Computed values

Formula & Case & Method & Remark & Initial-state ΔBE(O 1s) vs. the O mean in the defect-free film [eV] & O 1s binding energy shift in the initial-state approximation, relative to the same atom without the defect [eV] \\
\hline
low-density amorphous InGaZnO4 (4.75 g/cm³) & O atom (bonded to 2 In and 1 Ga; to 3 In and 1 Ga without the defect; 3.04 Å from the defect) at an O vacancy (charge 0; the missing O was bonded to 2 In, 1 Ga and 1 Zn; nearest metals Ga at 2.0 Å, Zn at 2.5 Å, In at 2.6 Å, In at 2.9 Å and Zn at 3.3 Å) & r²SCAN & not checked against measurements; a learned potential made the glass; with the core hole its sign may differ & 0.26 & -0.33 \\